crystal  space group  method  remark  result
PdCuAgAu$_{5}$  C2/c, monoclinic  r²SCAN  -  atomic volume 16.5 A^3/atom
Ta$_{3}$Mo$_{4}$  I4/mmm, tetragonal  optB88-vdW  doubtful: it includes the strain energy of another functional's geometry  formation energy -0.19 eV per atom